DFT results

According to optB88-vdW//rev-vdW-DF2, RuCl₄ on O-precovered Ru(0001) (9.8 O/nm²) (1.02 nm² cell) (remark: the same calculation in rev-vdW-DF2 missed its lab check on clean surfaces; it may split as it lands) has a change in adsorbate binding energy from the clean surface (positive = weakened, negative = strengthened) of 3.52 eV.
According to r2SCAN+rVV10//rev-vdW-DF2, atomic H adsorbed on Mo(321) precovered with 3.0 (CH3)3CN per nm² (1.67 nm² cell) (remark: the same calculation in rev-vdW-DF2 missed its lab check on clean surfaces; the layer has a lower arrangement that the search missed; the search may have missed a lower arrangement of the layer; the clean surface's cell may differ in width) has a change in adsorbate binding energy from the clean surface (positive = weakened, negative = strengthened) of -0.09 eV.
At the rev-vdW-DF2 level, CH₃CH₂O/Rh(111) precovered with hfac at a density of 1.3 nm⁻² (1.57 nm² cell, hfac: hexafluoroacetylacetonate) (remark: this method missed its lab check on clean surfaces; the clean surface's cell may differ in width) shows a change in adsorbate binding energy from the clean surface (positive = weakened, negative = strengthened) of -0.24 eV.
At the r2SCAN+rVV10//rev-vdW-DF2 level, CHOH adsorbed on Ir(211) precovered with 1.6 (MeCp) per nm² (1.82 nm² cell) (remark: the same calculation in rev-vdW-DF2 missed its lab check on clean surfaces; the clean surface's cell may differ in width) shows a change in adsorbate binding energy from the clean surface (positive = weakened, negative = strengthened) of -0.02 eV.